| Formula | Case | Theory | Remark | Result |
|---|---|---|---|---|
| gas-phase reaction BiH2(OtBu) → BiH2(OH) + Me2C=CH2 | - | r2SCAN-D4//PBE0-D3(BJ) | not checked against measurements | reaction enthalpy at 298 K 62.2 kJ/mol |
| gas-phase reaction TiF4 + NH3 → TiF3(NH2) + HF | - | ωB97M-V//PBE0-D3(BJ) | not checked against measurements | reaction enthalpy at 298 K 92.6 kJ/mol; Gibbs energy of reaction at 298 K and 1 bar 85 kJ/mol; Gibbs energy of reaction at 500 K and 1 bar 80 kJ/mol; Gibbs energy of reaction at 700 K and 1 bar 74 kJ/mol |
| vapor-phase SiF2 insertion into a bond of SiCl4 producing SiCl3SiClF2 | - | PBE0-D3(BJ)//ωB97X-D3(BJ) | - | reaction enthalpy at 298 K -148.9 kJ/mol |
| the gas-phase reaction AlMe2(OiPr) → AlHMe2 + Me2CO | - | r2SCAN-D4//PBE0-D3(BJ) | not checked against measurements | reaction enthalpy at 298 K 190.6 kJ/mol |
| the gas-phase reaction BH3 → BH2 + H | - | ωB97M(2)//PBE0-D3(BJ) | not checked against measurements | reaction enthalpy at 298 K 441.0 kJ/mol |
| gas-phase reaction Al(CH2CHCH2)I2 → Al(CH2CHCH2)I + I | - | PBE0-D3(BJ) | not checked against measurements | reaction enthalpy at 298 K 312.8 kJ/mol; reaction entropy at 298 K and 1 bar 121 J/(mol K) |
| the gas-phase reaction Al(acac)I2 → Al(CH3C(O)CHC(CH2)O)I + HI | acac: acetylacetonate | PBE0-D3(BJ) | not checked against measurements | reaction enthalpy at 298 K 286.5 kJ/mol; reaction entropy at 298 K and 1 bar 144 J/(mol K) |
| gas-phase reaction MgCp2 + H2O → MgCp(OH) + CpH | - | PBE0-D3(BJ) | not checked against measurements | reaction enthalpy at 298 K 46.4 kJ/mol; reaction entropy at 298 K and 1 bar 54 J/(mol K) |
| gas-phase protolysis Ni(CH2CHCH2)Cp + HCOOH → Ni(CH2CHCH2)(HCOO) + CpH | - | ωB97M-V//ωB97X-D3(BJ) | this method missed its lab check on transition metals' reaction enthalpies | reaction enthalpy at 298 K 25.9 kJ/mol; Gibbs energy of reaction at 100 °C and 1 bar 24.5 kJ/mol; Gibbs energy of reaction at 200 °C and 1 bar 23.8 kJ/mol; Gibbs energy of reaction at 300 °C and 1 bar 23.1 kJ/mol; Gibbs energy of reaction at 400 °C and 1 bar 22.4 kJ/mol |
| the gas-phase reaction SbH2(OiPr) → SbH2(OH) + propene | - | PBE0-D3(BJ) | not checked against measurements | reaction enthalpy at 298 K 73.2 kJ/mol; reaction entropy at 298 K and 1 bar 169 J/(mol K) |
| homogeneous gas reaction in which WF6 and SiH2Cl2 swap ligands to yield WClF5 and SiH2ClF | - | PW6B95-D3(BJ)//ωB97X-D3(BJ) | not checked against measurements | reaction enthalpy at 298 K -9.5 kJ/mol |
| homogeneous gas reaction in which PtF6 and Al(CH3)3 swap ligands to yield Pt(CH3)F5 and Al(CH3)2F | - | PW6B95-D3(BJ)//ωB97X-D3(BJ) | not checked against measurements; a species has a lower, rearranged form; strong spin-orbit coupling is left out; a species is a high-lying triplet, not what would really form | reaction enthalpy at 298 K -307.1 kJ/mol |